Cd6S2Se3Te (P31m)
functional: PBEsol
remark: without LO-TO splitting
highest optical phonon frequency at Γ: 274 cm⁻¹

MnIr2Al3 (P4/mmm)
functional: SevenNet-l3i5 (machine-learned potential)
remark: without LO-TO splitting
highest optical phonon frequency at Γ: 393 cm⁻¹

Fe8Co (I4/mmm)
functional: SevenNet-0 (machine-learned potential)
remark: without LO-TO splitting
highest optical phonon frequency at Γ: 281 cm⁻¹

Zr4CrZn3 (P4/mmm)
functional: r2SCAN
remark: without LO-TO splitting
highest optical phonon frequency at Γ: 225 cm⁻¹

Nb2PtAl3 (P63/mmc)
functional: PET-MAD-S 1.6 (machine-learned potential)
remark: without LO-TO splitting
highest optical phonon frequency at Γ: 545 cm⁻¹

LaTaSi3 (P63/mmc)
functional: PBEsol
remark: without LO-TO splitting
highest optical phonon frequency at Γ: 479 cm⁻¹

RuCuAl3 (I4mm)
functional: MACE-MPA-0 (machine-learned potential)
remark: without LO-TO splitting
highest optical phonon frequency at Γ: 386 cm⁻¹

TaPd2 (I4/mmm)
functional: PET-MAD-S 1.6 (machine-learned potential)
remark: without LO-TO splitting
highest optical phonon frequency at Γ: 218 cm⁻¹

Sc5ZrIn4 (P4/mmm)
functional: MACE-MPA-0 (machine-learned potential)
remark: doubtful: it relaxed to a cell whose proportions differ from the given one's by over 8%; without LO-TO splitting
highest optical phonon frequency at Γ: 182 cm⁻¹

AuSnAs (P3m1)
functional: PBEsol
remark: without LO-TO splitting
highest optical phonon frequency at Γ: 134 cm⁻¹

Ga2Al2BAs5 (R3m)
functional: PET-OMat-S (machine-learned potential)
remark: without LO-TO splitting
highest optical phonon frequency at Γ: 617 cm⁻¹

Hf2ZrVN4 (R3m)
functional: PBEsol
remark: without LO-TO splitting
highest optical phonon frequency at Γ: 555 cm⁻¹

SrYAuSe3 (P21/m)
functional: PBEsol
remark: without LO-TO splitting
highest optical phonon frequency at Γ: 203 cm⁻¹

Ti5ZnSb2 (I4/mcm)
functional: PBEsol
remark: without LO-TO splitting
highest optical phonon frequency at Γ: 333 cm⁻¹

Ba2LaAu (P4mm)
functional: PET-MAD-S 1.6 (machine-learned potential)
remark: without LO-TO splitting
highest optical phonon frequency at Γ: 94 cm⁻¹

CoAlGe (P4/nmm)
functional: PBEsol
remark: without LO-TO splitting
highest optical phonon frequency at Γ: 362 cm⁻¹

HfTa5Mo4 (P4/mmm)
functional: SevenNet-l3i5 (machine-learned potential)
remark: without LO-TO splitting
highest optical phonon frequency at Γ: 199 cm⁻¹

CaScPt2Al (I-4m2)
functional: PBEsol
remark: without LO-TO splitting
highest optical phonon frequency at Γ: 326 cm⁻¹

La4HfAs5 (I4)
functional: PET-OMat-S (machine-learned potential)
remark: without LO-TO splitting
highest optical phonon frequency at Γ: 180 cm⁻¹

K2HfH6 (P-62m)
functional: PET-OMAD-S (machine-learned potential)
remark: without LO-TO splitting
highest optical phonon frequency at Γ: 1403 cm⁻¹

CuGe3As4 (Pmn21)
functional: PET-OMat-S (machine-learned potential)
remark: without LO-TO splitting
highest optical phonon frequency at Γ: 246 cm⁻¹

InGeTe3 (P21/m)
functional: r2SCAN
remark: without LO-TO splitting
highest optical phonon frequency at Γ: 194 cm⁻¹

Au3Ge2 (P-1)
functional: PBEsol
remark: without LO-TO splitting
highest optical phonon frequency at Γ: 197 cm⁻¹

ZrCrB (P4/nmm)
functional: PBEsol
remark: without LO-TO splitting
highest optical phonon frequency at Γ: 546 cm⁻¹

Zr2TaSnSe8 (Pm)
functional: rVV10
remark: without LO-TO splitting
highest optical phonon frequency at Γ: 235 cm⁻¹

NiAu8 (I4/mmm)
functional: MACE-MPA-0 (machine-learned potential)
remark: without LO-TO splitting
highest optical phonon frequency at Γ: 132 cm⁻¹

KMnVF6 (P312)
functional: PBEsol
remark: without LO-TO splitting
highest optical phonon frequency at Γ: 486 cm⁻¹

In2ZrI6 (R-3)
functional: rVV10
remark: without LO-TO splitting
highest optical phonon frequency at Γ: 165 cm⁻¹

Mn3Fe4Co2Ni (Pmmm)
functional: MEAM (force field)
remark: without LO-TO splitting
highest optical phonon frequency at Γ: 262 cm⁻¹

Pb3Sn2SeTe4 (I4/mmm)
functional: PET-OMAD-S (machine-learned potential)
remark: without LO-TO splitting
highest optical phonon frequency at Γ: 112 cm⁻¹

RbK5As2 (P3m1)
functional: PET-OMAD-S (machine-learned potential)
remark: without LO-TO splitting
highest optical phonon frequency at Γ: 133 cm⁻¹

BaYPd2Ga2 (P-3m1)
functional: PET-MAD-S 1.6 (machine-learned potential)
remark: without LO-TO splitting
highest optical phonon frequency at Γ: 187 cm⁻¹